First-principles data

CuBeAlO3 (copper beryllium aluminum oxide) (P3m1, no. 156) / r2SCAN / ΔE_f -2.51 eV per atom
RbAlO2 (Pbca), temperature: 300 / Boltzmann equation in PET-MAD, on a structure that the potential relaxed and DFT didn't / average lattice thermal conductivity at 300 K from the Boltzmann transport equation with a machine-learned potential 1.90 W m⁻¹ K⁻¹ / lattice thermal conductivity (LTC) along the highest-LTC direction, MLFF-based BTE, 300 K 2.03 W m⁻¹ K⁻¹ / smallest eigenvalue of κ_lat (ML potential, phonon BTE, T = 300 K) 1.74 W m⁻¹ K⁻¹ / max-to-min anisotropy ratio of the phonon thermal conductivity at 300 K from BTE calculations with a machine-learned force field 1.17 / average isotopically pure lattice thermal conductivity at 300 K (BTE, machine-learning potential) 1.90 W m⁻¹ K⁻¹ / average phonon linewidth-to-frequency ratio at 300 K from the Boltzmann transport equation with a machine-learned interatomic potential 7.69 %